Calculated properties

Task: estimate the r2SCAN+rVV10 result for Y5SbTe4 (space group I4/mmm).
Answer: absorption cross section per particle volume (C_abs/V) for a small sphere immersed in water, 400 to 700 nm 16 μm²/μm³ and absorption cross section per particle volume (C_abs/V) for a small sphere immersed in water, 700 to 1350 nm 17 μm²/μm³

Q: What does r2SCAN+rVV10 give for Sr₂SnAs₂ (space group P4/mbm)?
A: The real part of the dielectric function at 633 nm is 3.7 and the imaginary permittivity ε″ at 633 nm is 13.

Q: What does r2SCAN meta-GGA give for CeTiAsO2 (space group Cmcm)?
A: The mean Bader basin volume V_Bader of Ce is 16.9 Å³, the mean Bader basin volume V_Bader of Ti is 9.0 Å³, the mean Bader basin volume V_Bader of As is 25.9 Å³ and the mean Bader basin volume V_Bader of O is 12.3 Å³.

Q: What does r2SCAN+U shifted to the HSE06 gap give for Rb₂NaMoF₆ (space group Fm-3m)?
A: The refractive index n (λ → ∞) is 1.52, the electronic dielectric constant is 2.31, the RI at 589 nm is 1.53, the Abbe value is 71, the direct absorption onset at α = 1 μm⁻¹ is 7.89 eV and the theoretical absorption threshold measured from the band-gap energy is 3.40 eV.

Task: estimate the r2SCAN+U result for LiSrWF₈ (space group I-4).
Answer: density of states effective mass for electrons 5.5 mₑ, N_c at room temperature 3.3e+20 cm⁻³, gap to the next-higher conduction band in the same spin channel 1.26 eV, absolute energy difference between the majority- and minority-spin conduction band edges 0.46 eV, effective mass (holes) 26 mₑ and hole DOS effective mass 15 mₑ

Q: What does r2SCAN shifted to the HSE06 gap give for Na₃GaP₂ (space group Ibam)?
A: The index of refraction along a at a wavelength of 589 nm is 3.18, the b-axis refractive index at 589 nm is 3.16 and the refractive index n in the crystallographic c direction at λ = 589 nm is 3.35.

Q: What does r2SCAN meta-GGA give for Ta2NbW (space group P4/mmm)?
A: The nearest-neighbour Ta–W distance is 2.80 angstrom and the nearest-neighbour Ta–Nb distance is 2.86 angstrom.

Q: What does HSE06 hybrid DFT give for AcInF6 (space group Fm-3m)?
A: The theoretical smallest direct gap is 8.12 eV, the theoretical band gap including spin-orbit coupling is 7.47 eV and the theoretical minimum direct band gap with spin-orbit coupling is 8.11 eV.

Q: What does HSE06 hybrid DFT give for Rh₃Ir (space group I4/mmm)?
A: The theoretical electronic band gap is 0.00 eV.

Task: estimate the r2SCAN meta-GGA result for filled β-Mn-type Mo₃Pt₂N.
Answer: 450 nm reflectance 64 %, 550 nm reflectance 65 %, 633 nm reflectance 63 % and 650 nm reflectance 64 %

Task: estimate the r2SCAN meta-GGA result for Y₃Ru₂Ir (space group P4/mmm).
Answer: 450 nm reflectance 36 %, 550 nm reflectance 43 %, 633 nm reflectance 50 % and 650 nm reflectance 51 %

Q: What does r2SCAN+rVV10 give for C15H14N2OSe (space group P-1)?
A: The density of states effective mass for electrons is 5.4 mₑ, the N_c at room temperature is 3.1e+20 cm⁻³, the spacing of the two lowest CBs is 0.00 eV, the effective mass (holes) is 7.7 mₑ, the hole DOS effective mass is 7.9 mₑ and the hole effective density of states (Nv) at room temperature is 5.6e+20 cm⁻³.